DFT results

Q: What does r²SCAN+rVV10 give for the band of the torsion of OH bonded to Si (mixed with the bend of OH bonded to Ru; the higher in wavenumber of 2 such; one mode per cell) at the reacting site after the step O-Ru(C5H5)(CO)2* + H2O → O-Ru(OH)(CO)2* + CpH (earlier: RuCpEt(CO)2 binds at O-H and loses Et as C2H6) on α-cristobalite SiO2(101) with 4.9 single silanols per nm² (1.6 nm² cell) (remark: the product may have lower forms)?
A: The share of the named motion in the band is 51 %.